Simulation summary

When the PbHfO3–Pb0.5Ca0.5HfO3 heterointerface grown on PbHfO3(001) is calculated with a dielectric-dependent hybrid with spin–orbit coupling (remark: this method failed a lab check: barrier for electrons), the Ec(Ca0.5Pb0.5HfO3) - Ec(PbHfO3) is 1.07 eV.